Simulation summary

* Al8Mo3 in C2/m, molybdenum antisite on the aluminum site paired with aluminum interstitial, lowest such form found, cell with β = 101°: RPBE + dilute-defect thermodynamics with r²SCAN vibrations (remark: not checked against measurements) log10 of the equilibrium defect concentration per lattice site at 400 °C in the stoichiometric crystal -34.0, log10 of the equilibrium defect site fraction (per lattice site) at 400 °C, 0.2 at.% Al excess -41.1, log10 of the equilibrium defect site fraction (per lattice site) at 400 °C, 0.2 at.% Mo excess -27.7
* HfS2 (P-3m1) with 1.04% of the S sites occupied by Br (3.1×10²⁰ cm⁻³), bulk layered crystal, periodic array of neutral dopants, at the undoped r2SCAN+rVV10 lattice, no spin-orbit coupling: r²SCAN on r²SCAN+rVV10 geometries (remark: the same calculation in HSE06 missed its lab check) theoretical band-gap change ΔE_g for jellium electron doping of the pure host to the same carrier concentration 0.006 eV, optical effective mass m*_opt of the dopant-free host with as many extra electrons and a uniform neutralizing background 0.668 mₑ, unscreened Drude plasma energy with the dopants replaced by jellium at the same free-electron density 0.800 eV
* anatase TiO2 (I41/amd) containing 4.6×10²⁰ cm⁻³ substitutional Cl on O sites (0.781% site fraction), periodic array of neutral dopants, at the undoped r2SCAN lattice, site symmetry m, no spin-orbit coupling: LAK on r²SCAN geometries (remark: not checked against measurements; another form is close in energy, and other methods may prefer it) scattering potential of the dopant for conduction electrons (product of cell volume and r.m.s. matrix element, wave vector change 0.66 Å⁻¹, 0.12 eV from the band edge) 28 eV Å³
* sapphire (aluminum oxide), substitutional arsenic impurity at the oxygen site (AsO), net spin 0 μB at charge +5 and 1 μB at charge +4: HSE06 (remark: it has rearranged away from the named sites; an unsure charge correction; such energies were too low in their lab check) vertical emission energy for radiative electron capture at charge state +5 4.63 eV, E_opt (vertical), electron photoionization to the conduction band from charge +4 7.17 eV, vertical transition energy for radiative hole capture, initial charge state +4 0.94 eV, vertical photoionisation energy for hole release from charge state +5 3.49 eV
* CH3CH2I* → CH2CH2I* + H* on Mo(110) precovered with 4.5 N(CH3)2/nm², 1.12 nm² cell: rev-vdW-DF2 (remark: this method missed its lab check on clean surfaces' barriers; the layer rearranges into a higher form than its reference, and a lower one may exist; a lower path, on which other bonds change too, may exist; a reactant or product has no intact minimum) transition-state level on the energy profile, with the gas-phase reactant as zero 0.44 eV
* reaction Ti(N(CH3)2)3(Cp)* + H* → Ti(N(CH3)2)2(Cp)* + HN(CH3)2* on Si-terminated TiSi(210) (axes b < c < a): harmonic transition-state theory on RPBE//rev-vdW-DF2 (remark: only an estimate, as no saddle converged; further bonds break past the saddle) log10(k_f/s⁻¹) at 200 °C, per site at unit coverages -9.1, log10(k_f/s⁻¹) at 300 °C, per site at unit coverages -5.3, log10(k_f/s⁻¹) at 400 °C, per site at unit coverages -2.7, log10 of the site-normalized backward rate constant in s⁻¹ at unit coverages, 300 °C -10.2
* hydroxylated (001) face of monoclinic-phase HfO2 bearing 7.6 bridging OH groups per square nanometer, Cl atom (bonded to Al; accepting an H bond from O; one of 2 alike) of intact adsorbed AlCl3, coverage 0.95 per nm²: r²SCAN ΔSCF on r²SCAN+rVV10 geometries (remark: not checked against measurements; at best metastable, as a reacted form is lower) ΔBE(Cl 2p3/2) vs. Cl bonded to Al in AlCl3(g) -2.18 eV, initial-state component of the Cl 2p3/2 binding energy shift with respect to Cl bound to Al in gaseous AlCl3 -1.02 eV, electronic relaxation part of the chlorine 2p3/2 XPS shift, referenced to Cl attached to Al in AlCl3 vapour -1.16 eV
* a-HfO2/a-InGa3Zn2O8 stack, O atom (bonded to 3 Ga at 1.93 to 2.04 Å; 3.7 Å from the defect's centre; 4.0 Å into the amorphous InGa3Zn2O8 from the other interface) at an O vacancy with added 2 H (charge +4; 6.2 Å into the amorphous InGa3Zn2O8 from the interface) in a stack: PBEsol ΔSCF on HSE06 geometries (remark: atoms' shifts narrowly missed their lab check; one small model of the interface; includes a wider rearrangement of the stack; atoms move off their sites; the passivant doesn't stay bonded at the defect) O 1s binding energy shift relative to the average inside the defect-free amorphous InGa3Zn2O8 0.25 eV, O 1s core-level shift in the initial-state approximation, relative to the average for atoms inside the amorphous InGa3Zn2O8 in the absence of the defect 0.37 eV, screening contribution to the O 1s binding-energy shift with respect to the average inside the a-InGa3Zn2O8 without the defect -0.12 eV
* amorphous SiO2 between TiN(001) electrodes with 1.7 more O per nm², O atom (bonded to 2 Si at 1.62 to 1.65 Å with an angle of 127°; 2.8 Å from the defect's centre; 4.3 Å into the amorphous SiO2 from the electrode's outer plane) at N on O's site (1.9 Å into the amorphous SiO2 from the electrode's outer plane) in a stack: PBEsol ΔSCF on r²SCAN geometries (remark: atoms' shifts narrowly missed their lab check; one small model of the interface; the shift's zero is unsure by a few tenths of an eV) O 1s binding energy shift with respect to the average in defect-free amorphous SiO2 at 3–5.5 Å from the metal -0.19 eV, initial-state contribution to the O 1s core-level shift relative to the average line 3 to 5.5 Å from the metal in defect-free amorphous SiO2 -0.13 eV, O 1s core-level shift due to final-state effects, taking as reference the mean line 3 to 5.5 Å from the metal in the defect-free amorphous SiO2 layer -0.06 eV
* La:HfO2 (polar Pca2_1, 12.5% cation substitution, adjacent cation planes ⊥ a filled in sequence, compensating vacancies on 3.12% of O sites), stress-free, Hf28La4O62 cell, single domain, axis 1 the long one and 3 along the polarization as counted from fluorite: LDA (remark: not checked against measurements) second-order elastic constant C44 74 GPa, second-order elastic constant C55 74 GPa, second-order elastic constant C66 99 GPa
* polar-oriented GaN with Si3N4 overlayers, N atom (bonded to 4 Si at 1.78 to 1.96 Å; 2.1 Å from the defect's centre; 4.1 Å into the amorphous Si3N4 from the interface at the N face (000-1) of GaN) at an N vacancy (charge +3; 4.0 Å into the amorphous Si3N4 from the interface at the N face (000-1) of GaN) in a stack: PBEsol ΔSCF on HSE06 geometries (remark: atoms' shifts narrowly missed their lab check; one small model of the interface; includes this model's interface dipole) N 1s core-level shift relative to the mean binding energy inside defect-free GaN 2.32 eV, initial-state N 1s CLS vs. the mean line of the defect-free GaN interior 1.67 eV, final-state shift ΔE_fin(N 1s) relative to the defect-free GaN interior mean 0.65 eV
* product complex of the gas-phase ligand exchange Ti(N(CH3)2)2Cl2 + Zn(C2H5)2 → Ti(N(CH3)2)2(C2H5)Cl + Zn(C2H5)Cl, singlet: ωB97X-D3(BJ) S − S(separated reactants) at 298 K and 1 bar -216.8 J/(mol K), Ti···C separation in the additional bonding contact between the reactants 2.74 Å, Ti-C Mayer bond order (extra bond between the reactants) 0.13, N···Zn separation in the shorter of the additional bonds joining the reactants 2.15 Å, MBO(N–Zn) for the shorter additional inter-reactant bond 0.33, nitrogen–zinc interatomic distance (longer additional reactant–reactant bond) 2.26 Å